Computed values

## Cu3N (Pm-3m)
r²SCAN results
longitudinal modulus, as AMSET was given it: 184 GPa
electronic permittivity, as AMSET was given it: 12.5
static permittivity, as AMSET was given it: 12.9
polar phonon's effective energy: 79 meV
electrons' deformation potential: 0.3 eV

## ZnBe$_4$S$_5$ (Imm2), temperature: 300, bands: hse06, carriers: holes, doping: 19
strained cells' stresses (r²SCAN) results
longitudinal modulus, as AMSET was given it: 174 GPa

## La2GeI2 (R-3m), temperature: 300, bands: hse06, carriers: holes, doping: 19
strained cells' stresses (r²SCAN+rVV10) results
longitudinal modulus, as AMSET was given it: 43 GPa

## beryllia (BeO) (Pbam), temperature: 300, bands: hse06, carriers: holes, doping: 19
strained cells' stresses (r²SCAN) results
longitudinal modulus, as AMSET was given it: 424 GPa

## BaPbTi$_2$O$_6$ (P4mm), temperature: 300, bands: hse06, carriers: holes, doping: 19
strained cells' stresses (r²SCAN) results
longitudinal modulus, as AMSET was given it: 162 GPa

## Cu$_2$Mg$_2$Se$_3$ (R$\bar{3}$m), temperature: 300, bands: hse06, carriers: holes, doping: 19
strained cells' stresses (r²SCAN+rVV10) results
longitudinal modulus, as AMSET was given it: 128 GPa

## ZnGa$_2$P$_4$ (P2$_1$), temperature: 300, bands: hse06, carriers: holes, doping: 19
strained cells' stresses (r²SCAN) results
longitudinal modulus, as AMSET was given it: 144 GPa

## Be$_2$GeO$_4$ (P$\bar{1}$), temperature: 300, bands: hse06, carriers: electrons, doping: 19
strained cells' stresses (r²SCAN) results
longitudinal modulus, as AMSET was given it: 279 GPa

## LiCoSeS (P3m1), temperature: 300, bands: hse06, carriers: holes, doping: 19
strained cells' stresses (r²SCAN) results
longitudinal modulus, as AMSET was given it: 132 GPa

## ordered In$_{0.5}$Al$_{0.5}$I$_2$ (I4$_1$/a), temperature: 300, bands: hse06, carriers: holes, doping: 19
strained cells' stresses (r²SCAN+rVV10) results
longitudinal modulus, as AMSET was given it: 20 GPa

## Na3Sc7S12 (C2/m), temperature: 300, bands: hse06, carriers: holes, doping: 19
strained cells' stresses (r²SCAN) results
longitudinal modulus, as AMSET was given it: 113 GPa

## CsNdO$_2$ (P6$_3$/mmc)
strained cells' stresses (PBEsol) results
longitudinal modulus, as AMSET was given it: 126 GPa

## ordered Ga$_{0.5}$Al$_{0.5}$S (P3m1), temperature: 300, bands: hse06, carriers: holes, doping: 19
strained cells' stresses (r²SCAN+rVV10) results
longitudinal modulus, as AMSET was given it: 63 GPa

## LiSbTe$_2$ (R$\bar{3}$m), temperature: 600, carriers: holes, doping: 19
strained cells' stresses (r²SCAN+rVV10) results
longitudinal modulus, as AMSET was given it: 69 GPa

## SrCu$_2$O$_2$ (I4$_1$/amd), temperature: 300, bands: hse06, carriers: holes, doping: 19
strained cells' stresses (r²SCAN) results
longitudinal modulus, as AMSET was given it: 129 GPa

## lithium hexachloroniobate (LiNbCl$_6$) (R$\bar{3}$), temperature: 900, bands: hse06, carriers: holes, doping: 19
strained cells' stresses (r²SCAN+rVV10) results
longitudinal modulus, as AMSET was given it: 40 GPa

## Li4CaSeS2 (R-3m), temperature: 300, bands: hse06, carriers: holes, doping: 19
strained cells' stresses (r²SCAN) results
longitudinal modulus, as AMSET was given it: 91 GPa